Calculated properties

| crystal | system | method | remark | result |
|---|---|---|---|---|
| In-Zn-O in the amorphous phase (In:Zn at. ratio 2:1) | O atom (neighbours In at 2.07 Å (which has 5 O), In at 2.12 Å (6 O), In at 2.14 Å (5 O), In at 2.45 Å (5 O); 2.38 Å from the defect) at an O vacancy holding one H (charge +1; as H on metal; the missing O was bonded to 3 In and 1 Zn; nearest metals Zn at 1.8 Å, In at 2.1 Å, In at 2.3 Å, In at 2.6 Å and In at 3.4 Å) | DFT (r2SCAN) | not checked against measurements; a learned potential made the glass; without the cell's charged background, about 0.2 eV higher per unit of positive charge; with the core hole its sign may differ | initial-state O 1s binding-energy shift (relative to its element's mean in the defect-free film) 0.00 eV; initial-state O 1s binding-energy shift (relative to the same atom without the defect) 0.47 eV |
| freestanding HfO$_2$ membrane with (010) faces and 8 cation layers, derived from the polar oIII polymorph (Pca2_1) | polar axis c, with 2 H2O taken up on each face per 26 Å² cell | HSE06 on r²SCAN+rVV10 geometries | the same calculation in r2SCAN+rVV10 missed its lab check | surface energy (mean of both faces, relative to the crystal and free H2O at 0 K) -0.07 J/m2; energy change from the bare film (per H2O taken up, negative if favorable) -1.643 eV |
| the gas-phase dissociative ionization e⁻ + Te(SH) → Te + SH⁺ + 2 e⁻ | - | B2GP-PLYP-D3(BJ)//ωB97X-D3(BJ) | not checked against measurements | thermochemical threshold energy at 0 K 12.52 eV |
| the aqueous cleavage of the Ti-O bond of Ti(OH)3-OSi(OH)3 (a cluster model of a silicate of Ti) by F⁻ | 3 further explicit waters, etchant at 1 mol/L, a path on which the metal first binds the new group | PBE0-D3(BJ)/SMD//B3LYP-D4 | this method missed its lab check; the metal has fewer neighbors than in many solids, so may react far more easily than its film; the metal may hold too few waters; ωB97M-V's barriers on metals are below measured ones; forms with a further bridge, which can be much lower, were left out | Gibbs energy barrier at 25 °C (largest rise from the reactants or any minimum reached first) 46.5 kJ/mol; log10 of the Eyring rate per bond in s⁻¹ (25 °C, 1 mol/L of etchant) 4.6 |